Simulation summary

DFT (r2SCAN) run on amorphous In-Zn-O with In:Zn = 2:1, O atom (bonded to 2 In and 1 Zn; 3.24 Å from the defect) at an O vacancy (charge 0; the missing O was bonded to 4 In; nearest metals In at 1.7 Å, In at 2.4 Å, In at 2.5 Å, In at 2.8 Å and Zn at 3.7 Å) (remark: not checked against measurements; a learned potential made the glass; includes a lasting rearrangement of the glass; with the core hole its sign may differ) finished: O 1s binding energy shift in the initial-state approximation, relative to the O mean in the pristine film = 0.44 eV, O 1s BE shift (initial state only, same atom, defective minus pristine) = 0.40 eV
DFT (r2SCAN) run on amorphous In-Zn-O with In:Zn = 1:1, O atom (bonded to 3 In and 1 Zn; 2.89 Å from the defect) at an O vacancy holding two H (charge 0; as two H on metals; the missing O was bonded to 2 In and 2 Zn; nearest metals Zn at 2.0 Å, In at 2.1 Å, Zn at 2.5 Å, In at 2.7 Å and In at 3.4 Å) (remark: not checked against measurements; a learned potential made the glass; the structure isn't a minimum in HSE06; with the core hole its sign may differ) finished: O 1s binding energy shift in the initial-state approximation, relative to the O mean in the pristine film = -0.02 eV, O 1s BE shift (initial state only, same atom, defective minus pristine) = 0.00 eV
DFT (r2SCAN) run on a-InGaZnO (In:Ga:Zn = 3:1:2), O atom (bonded to 3 In and 1 Zn; 3.02 Å from the defect) at an O vacancy (charge 0; the missing O was bonded to 4 In; nearest metals In at 2.0 Å, In at 2.1 Å, In at 2.2 Å, In at 2.6 Å and Ga at 3.5 Å) (remark: not checked against measurements; a learned potential made the glass; includes a lasting rearrangement of the glass; with the core hole its sign may differ) finished: O 1s binding energy shift in the initial-state approximation, relative to the O mean in the pristine film = 0.41 eV, O 1s BE shift (initial state only, same atom, defective minus pristine) = 0.32 eV
DFT (r2SCAN) run on a-InGaZnO (In:Ga:Zn = 2:1:2), O atom (bonded to 3 In and 1 Zn; 2.99 Å from the defect) at interstitial H (charge -1; as H on metal; nearest metals In at 1.8 Å, Zn at 1.9 Å, Ga at 2.7 Å, Zn at 2.8 Å and In at 3.6 Å) (remark: not checked against measurements; a learned potential made the glass; usually not the lowest form at this charge; includes a lasting rearrangement of the glass; without the cell's charged background, about 0.2 eV higher per unit of positive charge; with the core hole its sign may differ) finished: O 1s binding energy shift in the initial-state approximation, relative to the O mean in the pristine film = -0.58 eV, O 1s BE shift (initial state only, same atom, defective minus pristine) = -0.04 eV
DFT (r2SCAN) run on amorphous Ga-Zn-O with Ga:Zn = 5:1, O atom (bonded to 3 Ga; 3.32 Å from the defect) at interstitial H (charge -1; as a hydroxyl; nearest metals Ga at 2.2 Å, Zn at 2.5 Å, Ga at 2.5 Å, Ga at 2.7 Å and Ga at 3.1 Å) (remark: not checked against measurements; a learned potential made the glass; metals trap two of the electrons; includes a lasting rearrangement of the glass; without the cell's charged background, about 0.2 eV higher per unit of positive charge; with the core hole its sign may differ) finished: O 1s binding energy shift in the initial-state approximation, relative to the O mean in the pristine film = 0.36 eV, O 1s BE shift (initial state only, same atom, defective minus pristine) = -0.60 eV
DFT (r2SCAN) run on amorphous In-Ga-Zn oxide (In:Ga:Zn = 2:3:1), O atom (neighbours Ga at 1.86 Å (which has 5 O), Ga at 1.92 Å (3 O), In at 2.21 Å (6 O); 2.36 Å from the defect) at an O vacancy with one H 2.9 Å away (charge -1; as H on metal; the missing O was bonded to 1 In and 2 Ga; the metals nearest to the vacant site are Ga at 1.4 Å, Ga at 1.6 Å, In at 2.2 Å, Ga at 2.8 Å and Ga at 3.5 Å) (remark: not checked against measurements; a learned potential made the glass; metals trap two of the electrons, and in HSE06 such forms are almost never as stable as charge +1; without the cell's charged background, about 0.2 eV higher per unit of positive charge; with the core hole its sign may differ) finished: O 1s binding energy shift in the initial-state approximation, relative to the O mean in the pristine film = -0.57 eV, O 1s BE shift (initial state only, same atom, defective minus pristine) = -0.64 eV
DFT (r2SCAN) run on amorphous In-Ga-Zn oxide (In:Ga:Zn = 10:1:1), O atom (bonded to 2 In and 1 Ga; 3.69 Å from the defect) at an O vacancy (charge +2; the missing O was bonded to 2 In and 1 Ga; nearest metals Ga at 2.1 Å, In at 2.4 Å, In at 2.4 Å, Zn at 2.9 Å and In at 3.5 Å) (remark: not checked against measurements; a learned potential made the glass; without the cell's charged background, about 0.2 eV higher per unit of positive charge; with the core hole its sign may differ) finished: O 1s binding energy shift in the initial-state approximation, relative to the O mean in the pristine film = 0.28 eV, O 1s BE shift (initial state only, same atom, defective minus pristine) = 0.41 eV
DFT (r2SCAN) run on amorphous In-Zn-O with In:Zn = 1:2, O atom (bonded to 2 In and 1 Zn; to 3 In and 1 Zn without the defect; 2.79 Å from the defect) at an O vacancy (charge +2; the missing O was bonded to 2 In and 2 Zn; nearest metals Zn at 1.7 Å, In at 2.2 Å, In at 2.3 Å, Zn at 2.9 Å and Zn at 3.2 Å) (remark: not checked against measurements; a learned potential made the glass; without the cell's charged background, about 0.2 eV higher per unit of positive charge; with the core hole its sign may differ) finished: O 1s binding energy shift in the initial-state approximation, relative to the O mean in the pristine film = 0.22 eV, O 1s BE shift (initial state only, same atom, defective minus pristine) = 0.38 eV
DFT (r2SCAN) run on amorphous InGaZnO4 generated with a cooling rate of 3 K/ps, O atom (bonded to 1 In and 2 Ga; 3.24 Å from the defect) at an O vacancy holding one H (charge -1; as H on metal; the missing O was bonded to 2 In and 1 Zn; nearest metals In at 1.8 Å, In at 1.9 Å, Zn at 2.2 Å, Ga at 3.3 Å and Zn at 3.5 Å) (remark: not checked against measurements; a learned potential made the glass; it may ionize in a larger cell; metals trap two of the electrons, and in HSE06 such forms are almost never as stable as charge +1; without the cell's charged background, about 0.2 eV higher per unit of positive charge; with the core hole its sign may differ) finished: O 1s binding energy shift in the initial-state approximation, relative to the O mean in the pristine film = -0.25 eV, O 1s BE shift (initial state only, same atom, defective minus pristine) = 0.02 eV
DFT (r2SCAN) run on amorphous In-Ga-O with In:Ga = 2:1, O atom (bonded to 2 In and 2 Ga; to 2 In and 1 Ga without the defect; 2.53 Å from the defect) at an O vacancy holding two H (charge 0; as two H on metals; the missing O was bonded to 2 In and 2 Ga; nearest metals In at 1.9 Å, Ga at 2.1 Å, In at 2.1 Å, Ga at 2.9 Å and Ga at 3.4 Å) (remark: not checked against measurements; a learned potential made the glass; includes a lasting rearrangement of the glass; with the core hole its sign may differ) finished: O 1s binding energy shift in the initial-state approximation, relative to the O mean in the pristine film = -0.25 eV, O 1s BE shift (initial state only, same atom, defective minus pristine) = -0.14 eV
DFT (r2SCAN) run on amorphous Ga2O3, O atom (bonded to 3 Ga; 2.70 Å from the defect) at interstitial H (charge +1; as a hydroxyl; nearest metals Ga at 2.4 Å, Ga at 2.5 Å, Ga at 2.5 Å, Ga at 2.6 Å and Ga at 3.0 Å) (remark: not checked against measurements; a learned potential made the glass; without the cell's charged background, about 0.2 eV higher per unit of positive charge; with the core hole its sign may differ) finished: O 1s binding energy shift in the initial-state approximation, relative to the O mean in the pristine film = 0.34 eV, O 1s BE shift (initial state only, same atom, defective minus pristine) = 0.15 eV
DFT (r2SCAN) run on amorphous Ga-Zn-O with Ga:Zn = 2:1, O atom (bonded to 1 Ga and 3 Zn; 2.68 Å from the defect) at an O vacancy holding one H (charge -1; as H on metal; the missing O was bonded to 2 Ga and 2 Zn; nearest metals Ga at 1.8 Å, Zn at 2.1 Å, Zn at 2.1 Å, Ga at 2.4 Å and Ga at 3.3 Å) (remark: not checked against measurements; a learned potential made the glass; metals trap two of the electrons; includes a lasting rearrangement of the glass; without the cell's charged background, about 0.2 eV higher per unit of positive charge; with the core hole its sign may differ) finished: O 1s binding energy shift in the initial-state approximation, relative to the O mean in the pristine film = -0.35 eV, O 1s BE shift (initial state only, same atom, defective minus pristine) = 0.27 eV
DFT (r2SCAN) run on a-InGaZnO (In:Ga:Zn = 1:3:6), O atom (bonded to 1 In, 1 Ga and 1 Zn; 3.34 Å from the defect) at an O vacancy with one H 4.0 Å away (charge -1; as H on metal; the missing O was bonded to 2 Ga and 2 Zn; the metals nearest to the vacant site are Ga at 1.3 Å, Zn at 1.8 Å, Zn at 2.0 Å, Zn at 3.1 Å and Ga at 3.6 Å) (remark: not checked against measurements; a learned potential made the glass; metals trap two of the electrons, and in HSE06 such forms are almost never as stable as charge +1; includes a lasting rearrangement of the glass; without the cell's charged background, about 0.2 eV higher per unit of positive charge; with the core hole its sign may differ) finished: O 1s binding energy shift in the initial-state approximation, relative to the O mean in the pristine film = -0.23 eV, O 1s BE shift (initial state only, same atom, defective minus pristine) = -0.04 eV
DFT (r2SCAN) run on amorphous In-Zn-O with In:Zn = 1:5, O atom (neighbours Zn at 1.98 Å (which has 4 O), In at 2.05 Å (4 O), In at 2.07 Å (5 O); 2.35 Å from the defect) at an O vacancy (charge +2; the missing O was bonded to 2 In and 2 Zn; nearest metals In at 2.4 Å, In at 2.5 Å, Zn at 2.6 Å, Zn at 2.6 Å and Zn at 3.4 Å) (remark: not checked against measurements; a learned potential made the glass; without the cell's charged background, about 0.2 eV higher per unit of positive charge; with the core hole its sign may differ) finished: O 1s binding energy shift in the initial-state approximation, relative to the O mean in the pristine film = 0.46 eV, O 1s BE shift (initial state only, same atom, defective minus pristine) = 0.38 eV
DFT (r2SCAN) run on a-InGaZnO (In:Ga:Zn = 5:1:3), O atom (bonded to 3 In and 1 Zn; 3.73 Å from the defect) at interstitial H (charge -1; as H on metal; nearest metals Zn at 1.7 Å, In at 1.9 Å, Zn at 2.6 Å, In at 3.2 Å and In at 3.3 Å) (remark: not checked against measurements; a learned potential made the glass; usually not the lowest form at this charge; includes a lasting rearrangement of the glass; without the cell's charged background, about 0.2 eV higher per unit of positive charge; with the core hole its sign may differ) finished: O 1s binding energy shift in the initial-state approximation, relative to the O mean in the pristine film = -0.47 eV, O 1s BE shift (initial state only, same atom, defective minus pristine) = -0.09 eV
DFT (r2SCAN) run on amorphous In-Ga oxide (In:Ga = 1:5), O atom (bonded to 3 Ga; to 2 Ga without the defect; 3.50 Å from the defect) at interstitial H (charge +1; as a hydroxyl; nearest metals Ga at 2.3 Å, Ga at 2.5 Å, Ga at 2.6 Å, Ga at 2.7 Å and Ga at 2.9 Å) (remark: not checked against measurements; a learned potential made the glass; without the cell's charged background, about 0.2 eV higher per unit of positive charge; with the core hole its sign may differ) finished: O 1s binding energy shift in the initial-state approximation, relative to the O mean in the pristine film = -0.20 eV, O 1s BE shift (initial state only, same atom, defective minus pristine) = 0.20 eV
DFT (r2SCAN) run on amorphous In-Ga-Zn oxide (In:Ga:Zn = 1:2:1), O atom (bonded to 2 In and 2 Zn; 2.72 Å from the defect) at an O vacancy (charge 0; the missing O was bonded to 1 In, 1 Ga and 1 Zn; nearest metals In at 1.3 Å, Ga at 1.7 Å, Zn at 3.2 Å, In at 3.4 Å and Zn at 3.5 Å) (remark: not checked against measurements; a learned potential made the glass; includes a lasting rearrangement of the glass; with the core hole its sign may differ) finished: O 1s binding energy shift in the initial-state approximation, relative to the O mean in the pristine film = 0.55 eV, O 1s BE shift (initial state only, same atom, defective minus pristine) = 0.19 eV
DFT (r2SCAN) run on amorphous In-Ga-O with In:Ga = 1:2, O atom (bonded to 2 In and 2 Ga; 3.68 Å from the defect) at interstitial H (charge -1; as a hydroxyl; nearest metals Ga at 2.4 Å, Ga at 2.5 Å, Ga at 2.7 Å, Ga at 2.8 Å and In at 3.2 Å) (remark: not checked against measurements; a learned potential made the glass; it may ionize in a larger cell; metals trap two of the electrons, and in HSE06 such forms are almost never as stable as charge +1; without the cell's charged background, about 0.2 eV higher per unit of positive charge; with the core hole its sign may differ) finished: O 1s binding energy shift in the initial-state approximation, relative to the O mean in the pristine film = 0.09 eV, O 1s BE shift (initial state only, same atom, defective minus pristine) = 0.10 eV
DFT (r2SCAN) run on a-InGaZnO (In:Ga:Zn = 3:1:1), O atom (bonded to 2 In and 1 Zn; 3.57 Å from the defect) at an O vacancy holding one H (charge +1; as H on metal; the missing O was bonded to 1 In and 2 Ga; nearest metals Ga at 1.9 Å, Ga at 2.2 Å, In at 2.8 Å, In at 3.4 Å and In at 3.5 Å) (remark: not checked against measurements; a learned potential made the glass; without the cell's charged background, about 0.2 eV higher per unit of positive charge; with the core hole its sign may differ) finished: O 1s binding energy shift in the initial-state approximation, relative to the O mean in the pristine film = -0.27 eV, O 1s BE shift (initial state only, same atom, defective minus pristine) = -0.04 eV
DFT (r2SCAN) run on amorphous In-Ga-O with In:Ga = 1:1, O atom (bonded to 3 In and 1 Ga; to 2 In and 1 Ga without the defect; 3.58 Å from the defect) at an O vacancy with one H 3.4 Å away (charge -1; as H on metal; the missing O was bonded to 3 In and 1 Ga; the metals nearest to the vacant site are In at 1.5 Å, In at 2.0 Å, Ga at 2.2 Å, In at 3.3 Å and Ga at 3.6 Å) (remark: not checked against measurements; a learned potential made the glass; metals trap two of the electrons, and in HSE06 such forms are almost never as stable as charge +1; without the cell's charged background, about 0.2 eV higher per unit of positive charge; with the core hole its sign may differ) finished: O 1s binding energy shift in the initial-state approximation, relative to the O mean in the pristine film = 0.24 eV, O 1s BE shift (initial state only, same atom, defective minus pristine) = 0.03 eV
DFT (r2SCAN) run on a-InGaZnO (In:Ga:Zn = 5:1:6), O atom (bonded to 4 Zn; 3.81 Å from the defect) at interstitial H (charge -1; as a hydroxyl; nearest metals Zn at 2.3 Å, Zn at 2.6 Å, In at 2.7 Å, In at 2.9 Å and In at 2.9 Å) (remark: not checked against measurements; a learned potential made the glass; it may ionize in a larger cell; metals trap two of the electrons, and in HSE06 such forms are almost never as stable as charge +1; includes a lasting rearrangement of the glass; without the cell's charged background, about 0.2 eV higher per unit of positive charge; with the core hole its sign may differ) finished: O 1s binding energy shift in the initial-state approximation, relative to the O mean in the pristine film = 0.42 eV, O 1s BE shift (initial state only, same atom, defective minus pristine) = -0.15 eV
DFT (r2SCAN) run on amorphous In-Ga-Zn oxide (In:Ga:Zn = 4:1:1), O atom (bonded to 1 In, 1 Ga and 1 Zn; 2.83 Å from the defect) at an O vacancy holding two H (charge +2; as one H on metal and a hydroxyl; the missing O was bonded to 3 In and 1 Zn; nearest metals In at 2.1 Å, In at 2.3 Å, Zn at 2.3 Å, In at 2.6 Å and Ga at 3.3 Å) (remark: not checked against measurements; a learned potential made the glass; without the cell's charged background, about 0.2 eV higher per unit of positive charge; with the core hole its sign may differ) finished: O 1s binding energy shift in the initial-state approximation, relative to the O mean in the pristine film = 0.71 eV, O 1s BE shift (initial state only, same atom, defective minus pristine) = 0.42 eV
DFT (r2SCAN) run on a-InGaZnO (In:Ga:Zn = 1:4:1), O atom (bonded to 2 In and 1 Ga; 2.97 Å from the defect) at interstitial H (charge -1; as H on metal; nearest metals Zn at 1.7 Å, Zn at 1.7 Å, Ga at 2.6 Å, Ga at 3.1 Å and In at 3.3 Å) (remark: not checked against measurements; a learned potential made the glass; usually not the lowest form at this charge; without the cell's charged background, about 0.2 eV higher per unit of positive charge; with the core hole its sign may differ) finished: O 1s binding energy shift in the initial-state approximation, relative to the O mean in the pristine film = -0.05 eV, O 1s BE shift (initial state only, same atom, defective minus pristine) = 0.00 eV
DFT (r2SCAN) run on amorphous Ga-Zn oxide (Ga:Zn = 1:2), O atom (bonded to 1 Ga and 2 Zn; 3.11 Å from the defect) at interstitial H (charge +1; as a hydroxyl; nearest metals Zn at 2.3 Å, Zn at 2.5 Å, Ga at 2.6 Å, Zn at 2.8 Å and Ga at 2.9 Å) (remark: not checked against measurements; a learned potential made the glass; includes a lasting rearrangement of the glass; without the cell's charged background, about 0.2 eV higher per unit of positive charge; with the core hole its sign may differ) finished: O 1s binding energy shift in the initial-state approximation, relative to the O mean in the pristine film = -0.31 eV, O 1s BE shift (initial state only, same atom, defective minus pristine) = 0.38 eV